Simulation summary

## gallium aluminum nitride (Ga₂Al₃N₅) (Imm2, #44)
PET-OMat-S (machine-learned potential) results
cell volume per atom: 11.1 Å³/atom

## intermetallic PdCu₅Ag₃ (Imm2, #44)
PBEsol results
cell volume per atom: 13.6 Å³/atom

## MgCdZn₂Si₂O₈ (Pm, #6)
r2SCAN results
cell volume per atom: 9.5 Å³/atom

## KIBr (C2/m)
MACE-MPA-0 (machine-learned potential) results
cell volume per atom: 48.4 Å³/atom

## CuAl2-type CuIn2 (I4/mcm)
r2SCAN results
cell volume per atom: 19.5 Å³/atom

## zinc-blende beryllium polonide
PET-MAD-S 1.6 (machine-learned potential) results
cell volume per atom: 25.0 Å³/atom

## vanadium tungsten silicide (VW₂Si₆) (I4/mmm, #139)
PBEsol results
cell volume per atom: 13.1 Å³/atom

## magnesium cadmium sulfide (MgCdS₂) (Pmc2₁, #26)
r²SCAN+rVV10 results
cell volume per atom: 23.7 Å³/atom